First-principles data

Within hybrid DFT (HSE06), an Y dopant on a Sc site (Y_Sc) (site 2 of 3) in Sc6ZnSnN8 (P-42m, #111) (1-in-12 replacement) is found to have a calculated maximum bandgap in the neighbourhood of the Fermi energy of 2.618 eV and a calculated energy gap between occupied and unoccupied states of 2.618 eV.